Calculations on Sb at the Σ9 (114)[1-10] symmetric tilt grain boundary in bcc Mo (one solute atom per 0.84 nm²) with DFT-PBEsol (remark: only its sign in r2SCAN was checked against measurements) yield a Rice-Wang change in the work of separation per solute atom (negative if embrittling) (solute left where the cleavage finds it) of -1.57 eV.